Simulation summary

When the band of the antisymmetric deformation of CH3 bonded to Si (6 modes per cell) at the reacting site after the step Si-H* + SiMe3(NMe2) → Si-SiMe3* + HNMe2 on 4H-SiC(0001), with one H on each top Si atom (1.0 nm² cell) is calculated with PBEsol (remark: not checked against measurements; the product may have lower forms), the infrared intensity (per cell, field normal to the surface) is 5.0 km/mol.